Simulation summary

According to rev-vdW-DF2, phosphorus replacing one tantalum atom 3.3 Å below the nitrogen-terminated (10-11) face of ε-phase TaN has a distance from the phosphorus atom to its nearest tantalum neighbor of 2.40 Å.